GFN1-xTB (tight binding) predicts that ordered PbS0.2Te0.2Se0.6 (Imm2, #44) has a frequency of the highest optical mode at Γ in the computed cell of 260.8 cm^-1.